Simulation summary

isolated neutral Al–Ag atom pair, lowest electronic state found, spin-unrestricted | scalar-relativistic r2SCAN | net number of unpaired spins (1.8 Å apart) 0.00 | net number of unpaired spins (2 Å apart) 0.00 | net number of unpaired spins (2.2 Å apart) 0.00
isolated neutral Hg–Tl atom pair, lowest electronic state found, spin-unrestricted | scalar-relativistic r2SCAN | net number of unpaired spins (2.8 Å apart) 1
an isolated pair of neutral Be and K atoms, lowest electronic state found, spin-unrestricted | scalar-relativistic ωB97M-V (remark: unlike r2SCAN's) | net number of unpaired spins (1.6 Å apart) 1
isolated neutral Li–Xe atom pair, lowest electronic state found, spin-unrestricted | scalar-relativistic ωB97M-V (remark: unlike r2SCAN's) | net number of unpaired spins (0.1 Å apart) 1
isolated neutral Zr–Mo atom pair, lowest electronic state found, spin-unrestricted | scalar-relativistic r2SCAN | net number of unpaired spins (0.3 Å apart) 0.00 | net number of unpaired spins (0.35 Å apart) 2 | net number of unpaired spins (0.6 Å apart) 0.00 | net number of unpaired spins (0.7 Å apart) 0.00 | net number of unpaired spins (0.8 Å apart) 0.00 | net number of unpaired spins (0.9 Å apart) 0.00
isolated neutral Cr–Co atom pair, lowest electronic state found, spin-unrestricted | scalar-relativistic r2SCAN | net number of unpaired spins (0.8 Å apart) 3 | net number of unpaired spins (0.9 Å apart) 3 | net number of unpaired spins (1 Å apart) 3 | net number of unpaired spins (1.1 Å apart) 3 | net number of unpaired spins (1.2 Å apart) 3 | net number of unpaired spins (1.3 Å apart) 3
isolated neutral Al–Nb atom pair, lowest electronic state found, spin-unrestricted | scalar-relativistic r2SCAN | net number of unpaired spins (1.1 Å apart) 2 | net number of unpaired spins (1.2 Å apart) 2 | net number of unpaired spins (1.3 Å apart) 2 | net number of unpaired spins (1.4 Å apart) 2 | net number of unpaired spins (1.5 Å apart) 2 | net number of unpaired spins (1.6 Å apart) 2
isolated neutral Xe–Hg atom pair, lowest electronic state found, spin-unrestricted | scalar-relativistic r2SCAN | net number of unpaired spins (0.4 Å apart) 4 | net number of unpaired spins (0.45 Å apart) 4 | net number of unpaired spins (0.5 Å apart) 2 | net number of unpaired spins (0.6 Å apart) 4 | net number of unpaired spins (0.7 Å apart) 2 | net number of unpaired spins (0.8 Å apart) 4
isolated neutral Cr–Zr atom pair, lowest electronic state found, spin-unrestricted | scalar-relativistic MP2 (remark: less sure, as one determinant describes the pair poorly; unlike r2SCAN's) | net number of unpaired spins (1.6 Å apart) 0.00
an isolated pair of neutral Si and Sc atoms, lowest electronic state found, spin-unrestricted | scalar-relativistic r2SCAN | net number of unpaired spins (0.45 Å apart) 1 | net number of unpaired spins (0.5 Å apart) 1 | net number of unpaired spins (0.6 Å apart) 1 | net number of unpaired spins (0.7 Å apart) 1 | net number of unpaired spins (0.8 Å apart) 5 | net number of unpaired spins (0.9 Å apart) 5
isolated neutral Sb–Cs atom pair, lowest electronic state found, spin-unrestricted | scalar-relativistic CCSD(T) (remark: unlike r2SCAN's) | net number of unpaired spins (0.6 Å apart) 2 | net number of unpaired spins (0.9 Å apart) 2 | net number of unpaired spins (2.6 Å apart) 0.00
an isolated pair of neutral Ge and I atoms, lowest electronic state found, spin-unrestricted | scalar-relativistic LDA (remark: unlike r2SCAN's) | net number of unpaired spins (0.7 Å apart) 1
an isolated pair of neutral Cl and Xe atoms, lowest electronic state found, spin-unrestricted | scalar-relativistic LDA (remark: unlike r2SCAN's) | net number of unpaired spins (0.35 Å apart) 1 | net number of unpaired spins (0.6 Å apart) 1
isolated neutral Ga–Zr atom pair, lowest electronic state found, spin-unrestricted | scalar-relativistic MP2 (remark: unlike r2SCAN's) | net number of unpaired spins (1 Å apart) 1
isolated neutral Ni–I atom pair, lowest electronic state found, spin-unrestricted | scalar-relativistic LDA (remark: unlike r2SCAN's) | net number of unpaired spins (0.35 Å apart) 3
isolated neutral Mg–Ru atom pair, lowest electronic state found, spin-unrestricted | scalar-relativistic r2SCAN | net number of unpaired spins (0.5 Å apart) 0.00 | net number of unpaired spins (0.8 Å apart) 2 | net number of unpaired spins (0.9 Å apart) 0.00 | net number of unpaired spins (1 Å apart) 0.00 | net number of unpaired spins (1.1 Å apart) 0.00 | net number of unpaired spins (1.2 Å apart) 0.00
an isolated pair of neutral W and Re atoms, lowest electronic state found, spin-unrestricted | scalar-relativistic r2SCAN (remark: spin-contaminated, so the true ground state's may differ) | net number of unpaired spins (0.6 Å apart) 1 | net number of unpaired spins (0.9 Å apart) 1 | net number of unpaired spins (1 Å apart) 1 | net number of unpaired spins (1.1 Å apart) 1 | net number of unpaired spins (2 Å apart) 1
isolated neutral C–Os atom pair, lowest electronic state found, spin-unrestricted | scalar-relativistic Hartree-Fock (remark: unlike r2SCAN's) | net number of unpaired spins (0.2 Å apart) 2 | net number of unpaired spins (0.25 Å apart) 2 | net number of unpaired spins (0.8 Å apart) 2 | net number of unpaired spins (0.9 Å apart) 2 | net number of unpaired spins (1 Å apart) 2
an isolated pair of neutral Na and Sr atoms, lowest electronic state found, spin-unrestricted | scalar-relativistic r2SCAN | net number of unpaired spins (1.1 Å apart) 1 | net number of unpaired spins (1.2 Å apart) 1 | net number of unpaired spins (1.3 Å apart) 1 | net number of unpaired spins (1.4 Å apart) 1 | net number of unpaired spins (1.5 Å apart) 1 | net number of unpaired spins (1.6 Å apart) 1
an isolated pair of neutral Be and B atoms, lowest electronic state found, spin-unrestricted | scalar-relativistic ωB97M-V (remark: unlike r2SCAN's) | net number of unpaired spins (1.1 Å apart) 1
isolated neutral P–Kr atom pair, lowest electronic state found, spin-unrestricted | scalar-relativistic r2SCAN | net number of unpaired spins (0.2 Å apart) 1 | net number of unpaired spins (0.25 Å apart) 3 | net number of unpaired spins (0.3 Å apart) 3 | net number of unpaired spins (0.35 Å apart) 3 | net number of unpaired spins (0.4 Å apart) 3 | net number of unpaired spins (0.45 Å apart) 3
isolated neutral Ti–Cs atom pair, lowest electronic state found, spin-unrestricted | scalar-relativistic LDA (remark: unlike r2SCAN's) | net number of unpaired spins (0.4 Å apart) 3 | net number of unpaired spins (1.5 Å apart) 3
an isolated pair of neutral Kr atoms, lowest electronic state found, spin-unrestricted | scalar-relativistic LDA (remark: unlike r2SCAN's) | net number of unpaired spins (1.2 Å apart) 0.00
an isolated pair of neutral Ta and Os atoms, lowest electronic state found, spin-unrestricted | scalar-relativistic LDA (remark: unlike r2SCAN's) | net number of unpaired spins (0.6 Å apart) 3 | net number of unpaired spins (0.9 Å apart) 1